Calculated properties

Task: estimate the WC result for Mo_Cr (4-fold site) in MgCr5Se8 (I-4m2) (1 in 10) (remark: doubtful: it includes the strain energy of another functional's geometry).
Answer: substitution energy 1.56 eV

Q: What does HSE06 give for Se_Te (5-fold site) in La4Te7 (Cmm2) (1 in 21)?
A: The substitution energy is -0.48 eV.

Task: estimate the HSE06 result for Sb substituting for Ge in La2Rh3Ge (P63/mmc) (1 in 6).
Answer: substitution energy -0.24 eV

Q: What does MACE-MPA-0 (machine-learned potential) give for Ba_Sr in orthorhombic SrHfO3 (Pnma) (1 in 8)?
A: The substitution energy is 0.39 eV.

Q: What does r2SCAN give for Ag_Au (next to 2 In and 4 Sn) in Au4InSn5 (C2/m) (1 in 20)?
A: The substitution energy is 0.61 eV.

Task: estimate the LDA result for Ga_In (site 7 of 8) in In8Te3Se3S2 (Pm) (1 in 16) (remark: doubtful: it includes the strain energy of another functional's geometry).
Answer: substitution energy 0.06 eV

Q: What does PET-OMAD-S (machine-learned potential) give for Pb_Nb in NbS (P3m1) (1 in 18)?
A: The substitution energy is 3.65 eV.

Task: estimate the PBEsol result for Sc_Zn in stannite Cu2ZnSiTe4 (1 in 5) (remark: doubtful).
Answer: substitution energy -0.72 eV

Task: estimate the MACE-MPA-0 (machine-learned potential) result for Br_Ge (site 1 of 2) in Ge (P43212) (1 in 48).
Answer: substitution energy 0.01 eV

Q: What does r2SCAN give for Mg substituting for Ni in NiAg2CuO4 (P2/m) (1 in 4) (remark: doubtful)?
A: The substitution energy is -3.61 eV.

Task: estimate the PBEsol result for In_Ga in Ca3GaO (Pm-3m) (1 in 8).
Answer: substitution energy -0.21 eV

Task: estimate the HSE06 result for Ba_La (7-fold site) in La3BiO7 (Cmcm) (1 in 12) (remark: doubtful: two programs disagree under PBEsol).
Answer: substitution energy 4.71 eV

Q: What does r2SCAN+rVV10 give for Ni substituting for Zn in CaZn (R-3m) (1 in 14) (remark: doubtful: it includes the strain energy of another functional's geometry)?
A: The substitution energy is 0.32 eV.

Task: estimate the HSE06 result for Al_Ge (site 2 of 2) in SnGeTe2 (Pm) (1 in 8) (remark: doubtful: it includes the strain energy of another functional's geometry).
Answer: substitution energy -0.15 eV

Task: estimate the BEEF-vdW result for Zr_Lu in LiLuPdGe (F-43m) (1 in 8) (remark: doubtful: it includes the strain energy of another functional's geometry).
Answer: substitution energy 0.69 eV

Task: estimate the LDA result for Sc_V in D022 VAl3 (I4/mmm) (1 in 9).
Answer: substitution energy 0.03 eV

Task: estimate the r2SCAN+D3(BJ) result for Cl_Se (6-fold site) in Sb2Se2Te (R3m) (1 in 14).
Answer: substitution energy -0.18 eV

Task: estimate the LDA result for Bi_V (site 2 of 2) in Mo2V2S3Se5 (Pm) (1 in 4) (remark: doubtful: it includes the strain energy of another functional's geometry).
Answer: substitution energy 5.15 eV

Task: estimate the SOGGA11 result for La_Sr in SrNi2Si2N (I4/mmm) (1 in 5) (remark: doubtful: it includes the strain energy of another functional's geometry).
Answer: substitution energy -1.21 eV

Q: What does PBEsol give for Ge_Pb (site 3 of 3) in Pb5Sn3Te8 (Cmmm) (1 in 10)?
A: The substitution energy is 0.70 eV.

Task: estimate the HSE06 result for Al_Co in Ta2Co (I4/mcm) (1 in 8).
Answer: substitution energy -0.01 eV

Q: What does PET-MAD-S 1.6 (machine-learned potential) give for Pb_Cu in Cu2InGaS4 (I-42m) (1 in 8)?
A: The substitution energy is 1.77 eV.

Task: estimate the HSE06 result for Ga substituting for Si (site 2 of 2) in W2TiSi2C5 (P3m1) (1 in 8).
Answer: substitution energy 0.71 eV

Q: What does PET-MAD-S 1.6 (machine-learned potential) give for Au_Zn (site 1 of 2) in Cd2Zn3Se5 (I-4m2) (1 in 9)?
A: The substitution energy is 2.46 eV.

Task: estimate the PBEsol result for Sn_In (next to 4 As) in In4AlN2As3 (Cm) (1 in 12).
Answer: substitution energy 0.12 eV

Task: estimate the MS2 result for Se substituting for P in BaSrPd2P2 (P-3m1) (1 in 8) (remark: doubtful: it includes the strain energy of another functional's geometry).
Answer: substitution energy -0.95 eV

Task: estimate the SevenNet-l3i5 (machine-learned potential) result for Ag substituting for Ge in WGe2 (I4/mmm) (1 in 18).
Answer: substitution energy 1.43 eV

Task: estimate the r2SCAN+rVV10 result for Ni substituting for Pt in Mg5Rh2Pt (Pbam) (1 in 4).
Answer: substitution energy 1.78 eV

Q: What does PBEsol give for Ni_Pd (site 1 of 3) in La2Pd4Ga3Al (C222) (1 in 12)?
A: The substitution energy is 0.72 eV.

Task: estimate the BEEF-vdW result for Bi_Se (site 2 of 6) in HfPt3Se6Te2 (P3m1) (1 in 18) (remark: doubtful: it includes the strain energy of another functional's geometry).
Answer: substitution energy 0.52 eV

Q: What does PBEsol give for Sn_Zr (17-fold site) in Zr5Ga3O (P63/mcm) (1 in 20)?
A: The substitution energy is 1.59 eV.

Task: estimate the HSE06 result for Ti_Nb in NbPt6In (P4/mmm) (1 in 4).
Answer: substitution energy -0.89 eV